First-principles data

ωB97M-V//r2SCAN+rVV10 predicts that the reaction O-H* + AlMe3 → O-AlMe2* + CH4 (first ligand exchange) on α-quartz SiO₂(101̄0) with 7.6 vicinal silanols per nm² (cell cross-section 1.31 nm² parallel to the surface) (remark: not checked against measurements) has a precursor-state adsorption energy before reaction (negative = bound) of -1.12 eV, a reaction energy after desorption of the gaseous product, relative to the separated reactants of -2.77 eV, a reaction energy from separated reactants to adsorbed products, before desorption of -2.94 eV and an E_des of the gaseous product of 0.17 eV.